CsWOBr4 (C2) | r2SCAN+U+rVV10 | average net Bader charge per Cs atom 0.84 e | average net Bader charge per W atom 2.33 e | average net Bader charge per O atom -1.05 e | average net Bader charge per Br atom -0.53 e
β-MgCl₂ (P-3m1, no. 164) | r2SCAN+rVV10 | average net Bader charge per Mg atom 1.74 e | average net Bader charge per Cl atom -0.87 e
NaSrBiBr6 (P-31c) | r2SCAN+rVV10 | average net Bader charge per Na atom 0.89 e | average net Bader charge per Sr atom 1.59 e | average net Bader charge per Bi atom 1.54 e | average net Bader charge per Br atom -0.67 e
C₁₀H₁₇NO₃S (P-1, no. 2) | r2SCAN+rVV10 | average net Bader charge per C atom -0.01 e | average net Bader charge per H atom 0.12 e | average net Bader charge per O atom -1.41 e | average net Bader charge per N atom -1.16 e | average net Bader charge per S atom 3.39 e
SrCuZnGa (R3m, no. 160) | r2SCAN | average net Bader charge per Sr atom 1.35 e | average net Bader charge per Cu atom -0.55 e | average net Bader charge per Zn atom -0.23 e | average net Bader charge per Ga atom -0.57 e
Y2ScNi9 (R-3m) | r2SCAN | average net Bader charge per Y atom 1.52 e | average net Bader charge per Sc atom 1.64 e | average net Bader charge per Ni atom -0.52 e
ScW₂Al₄ (I4/mmm, no. 139) | r2SCAN | average net Bader charge per Sc atom 1.50 e | average net Bader charge per W atom -2.72 e | average net Bader charge per Al atom 0.98 e
CrFeB₃ (Cmcm, no. 63) | r2SCAN | average net Bader charge per Cr atom 1.12 e | average net Bader charge per Fe atom 0.50 e | average net Bader charge per B atom -0.54 e